Simulation summary

- AuGaS₂ (R3̄m, rhombohedral), 197Au Mössbauer spectroscopy: r²SCAN ΔEQ(Au) -5.11 mm/s, Au-site Vzz -48.2 ×10²¹ V/m², gold electric field gradient (EFG) asymmetry parameter 0.00
- Cs₃AuSe (P2₁/m, monoclinic), 197Au Mössbauer spectroscopy: r2SCAN+rVV10 ΔEQ(Au) -3.07 mm/s, Au-site Vzz -26.5 ×10²¹ V/m², gold electric field gradient (EFG) asymmetry parameter 0.77
- Y2Au2In3 (C2/m), 197Au Mössbauer spectrum: r²SCAN ΔEQ(Au) -1.04 mm/s, Au-site Vzz -8.72 ×10²¹ V/m², gold electric field gradient (EFG) asymmetry parameter 0.90
- LaPtAu (Imm2), 197Au Mössbauer spectrum: r²SCAN ΔEQ(Au) 3.29 mm/s, Au-site Vzz 27.7 ×10²¹ V/m², gold electric field gradient (EFG) asymmetry parameter 0.88
- CaScTiIr₂ (I4̄m2, tetragonal), 193Ir Mössbauer spectroscopy: r²SCAN ΔEQ(Ir) -4.22 mm/s, Ir-site Vzz -27.3 ×10²¹ V/m², iridium electric field gradient (EFG) asymmetry parameter 0.17
- ScIr₂Zn (P4/mmm, tetragonal), 193Ir Mössbauer spectroscopy: r²SCAN ΔEQ(Ir) -2.38 mm/s, Ir-site Vzz -13.5 ×10²¹ V/m², iridium electric field gradient (EFG) asymmetry parameter 0.95
- BaIr₂GaGe (I4mm, tetragonal), 193Ir Mössbauer spectroscopy: r²SCAN ΔEQ(Ir) 2.03 mm/s, Ir-site Vzz 13.1 ×10²¹ V/m², iridium electric field gradient (EFG) asymmetry parameter 0.10
- Fe2NiIr (I4/mmm), 193Ir Mössbauer spectrum: r²SCAN ΔEQ(Ir) -0.09 mm/s, Ir-site Vzz -0.57 ×10²¹ V/m², iridium electric field gradient (EFG) asymmetry parameter 0.00
- AgAuBr₃ (P1̄, triclinic), 197Au Mössbauer spectroscopy: r2SCAN+rVV10 ΔEQ(Au) -1.08 mm/s, Au-site Vzz -9.48 ×10²¹ V/m², gold electric field gradient (EFG) asymmetry parameter 0.68
- Sc3Mg3PdAu2 (P-62m), 197Au Mössbauer spectrum: r²SCAN ΔEQ(Au) 1.46 mm/s, Au-site Vzz 13.8 ×10²¹ V/m², gold electric field gradient (EFG) asymmetry parameter 0.00
- ScNi2Ir (P4/mmm), 193Ir Mössbauer spectrum: r²SCAN ΔEQ(Ir) -1.91 mm/s, Ir-site Vzz -12.4 ×10²¹ V/m², iridium electric field gradient (EFG) asymmetry parameter 0.00
- Au₂BiSb (R3̄m, rhombohedral), 197Au Mössbauer spectroscopy: r2SCAN+rVV10 ΔEQ(Au) 0.10 mm/s, Au-site Vzz 0.90 ×10²¹ V/m², gold electric field gradient (EFG) asymmetry parameter 0.00
- YAuSi (P6₃/mmc, hexagonal), 197Au Mössbauer spectroscopy: r²SCAN ΔEQ(Au) 3.73 mm/s, Au-site Vzz 35.2 ×10²¹ V/m², gold electric field gradient (EFG) asymmetry parameter 0.00
- Ba₃Au₂Ga₄ (C2/m, monoclinic), 197Au Mössbauer spectroscopy: r²SCAN ΔEQ(Au) 3.65 mm/s, Au-site Vzz 33.7 ×10²¹ V/m², gold electric field gradient (EFG) asymmetry parameter 0.36
- Sr2Pt3AuSi4 (P-4m2), 197Au Mössbauer spectrum: r²SCAN ΔEQ(Au) 0.53 mm/s, Au-site Vzz 5.04 ×10²¹ V/m², gold electric field gradient (EFG) asymmetry parameter 0.00
- Y₂Au₄Zn₅ (Fmmm, orthorhombic), 197Au Mössbauer spectroscopy: r²SCAN ΔEQ(Au) -0.96 mm/s, Au-site Vzz -8.97 ×10²¹ V/m², gold electric field gradient (EFG) asymmetry parameter 0.25